Simulation summary

When neutral V_O in OPb [I4/m, no. 87] (24-atom cell) is calculated with rev-vdW-DF2, the computed widest gap near the Fermi level is 0.647 eV and the computed gap between filled and empty levels is 0.465 eV. Measurements on undoped OPb (phase not stated) find a band gap of 2.8 eV.
When neutral V_O (5-fold site) in Ba₂CaMoO₆ [C2/m, no. 12] (30-atom cell) is calculated with HSE06 (remark: doubtful: a hybrid seldom loses a moment, so this one has probably kept a false state from its start), the computed widest gap near the Fermi level is 2.663 eV, the computed gap between filled and empty levels is 0.000 eV, the net spin moment of the cell is 0.000 μB and the largest spin moment on one atom is 0.527 μB.